DFT results

Ca2W2N5 (0 0 1) (C2/m, #12) (11.4 Å thin film) was studied in PET-OMat-S (machine-learned potential), where its surface energy γ equals 0.60 J m⁻². SrMgIn3 (1 0 0) (I-4m2, #119) (9.3 Å thin film) was studied in HSE06, where its computed energy gap equals 0.00 eV.